Calculated properties

Zn3Hg3Se5Te (C2/m) by LDA => density of states within about 0.4 eV of the Fermi level 0.277 states/eV per atom
CrGa (Pm-3m) by MS0 => density of states within about 0.4 eV of the Fermi level 0.437 states/eV per atom, largest spin moment on one atom 3.443 μB
Sc4Hf2TlIn intermetallic (#123), +1.5% biaxial strain in the (001) plane by HSE => density of states within about 0.4 eV of the Fermi level 0.777 states/eV per atom, energy relative to the unstrained cell 2.057 meV/atom, mean in-plane stress, positive in tension 0.945 GPa
MoReS2Te2 (#8), +1.2% shear strain between [001] and [010] by r²SCAN => density of states within about 0.4 eV of the Fermi level 0.235 states/eV per atom
Ta2NbMoSe8 (Pmm2) by rev-vdW-DF2 => density of states within about 0.4 eV of the Fermi level 0.628 states/eV per atom
TiVNb16 intermetallic (#12) by r²SCAN => density of states within about 0.4 eV of the Fermi level 1.409 states/eV per atom
Mg2Y2Rh4SnSi3 (C2/m) by GGA-PBEsol => density of states within about 0.4 eV of the Fermi level 0.467 states/eV per atom, energy relative to the Cm order 9.929 meV/atom
VTeS (#10), spins ferromagnetic by rVV10 => density of states within about 0.4 eV of the Fermi level 0.690 states/eV per atom, spin polarisation near the Fermi level 14.21 %, largest spin moment on one atom 1.058 μB
U2RuGa8 (P4/mmm), +0.8% uniaxial strain along [001] by PBEsol+SOC (remark: not the ground state; doubtful) => density of states within about 0.4 eV of the Fermi level 1.166 states/eV per atom, largest spin moment on one atom 1.020 μB, largest orbital moment on one atom, in size 1.188 μB
Zr5PtFe4 intermetallic (#123), no spin by rMS-RPBEl => density of states within about 0.4 eV of the Fermi level 0.635 states/eV per atom, energy relative to the ferromagnetic start 68.81 meV per Fe atom
Fe6CoNi5 intermetallic (#10) by r²SCAN => density of states within about 0.4 eV of the Fermi level 0.671 states/eV per atom, spin polarisation near the Fermi level -60.06 %, largest spin moment on one atom 2.851 μB
NbO (I-4m2) by r²SCAN (remark: doubtful) => density of states within about 0.4 eV of the Fermi level 0.624 states/eV per atom
TiW3S4Se4 (#156) by M11-L => density of states within about 0.4 eV of the Fermi level 0.179 states/eV per atom
hexagonal Laves phase Mn2Co3Ge (P63/mmc) by r²SCAN => density of states within about 0.4 eV of the Fermi level 0.575 states/eV per atom, spin polarisation near the Fermi level -45.22 %, shear modulus (Hill average) 60.30 GPa, Young's modulus (Hill average) 158.9 GPa, elastic constant C11 257.9 GPa, elastic constant C12 90.11 GPa
cubic PuAl3 by HSE (remark: doubtful: the cells may be in different spin or electronic states, so their differences needn't come from the stated change) => density of states within about 0.4 eV of the Fermi level 0.543 states/eV per atom
chromium tungsten nitride CrWN2 (#160), spins up-up-down by r2SCAN-L => density of states within about 0.4 eV of the Fermi level 0.434 states/eV per atom, spin polarisation near the Fermi level -15.84 %, largest spin moment on one atom 2.822 μB
Y2FeCoGe4 (C2), +2.25% biaxial strain in the (001) plane by HISS => density of states within about 0.4 eV of the Fermi level 0.396 states/eV per atom
Pt2CoPdNi4Si4 (Amm2) by SOGGA11 => density of states within about 0.4 eV of the Fermi level 0.439 states/eV per atom
MgAg2TeSe4 (#74) by LDA => density of states within about 0.4 eV of the Fermi level 0.347 states/eV per atom
niobium tungsten rhenium sulfide Nb2WReS8 (#25), Pmm2 order with 0% unlike pairs by HSE => density of states within about 0.4 eV of the Fermi level 0.343 states/eV per atom
MgAgCd2Te4 (Ama2) by HSE => density of states within about 0.4 eV of the Fermi level 0.420 states/eV per atom
tantalum tungsten platinum selenide Ta2WPtSe8 (#187) by LDA => density of states within about 0.4 eV of the Fermi level 0.544 states/eV per atom
lanthanum ruthenium boride LaRu12B6 (#166) by GGA-PBEsol => density of states within about 0.4 eV of the Fermi level 0.736 states/eV per atom
Fe2Co5Ni5 (C2/m), -0.5% biaxial strain in the (010) plane by GGA-PBEsol => density of states within about 0.4 eV of the Fermi level 1.054 states/eV per atom, spin polarisation near the Fermi level -54.80 %, largest spin moment on one atom 2.643 μB, energy relative to the unstrained cell 0.465 meV/atom, mean in-plane stress, positive in tension -1.456 GPa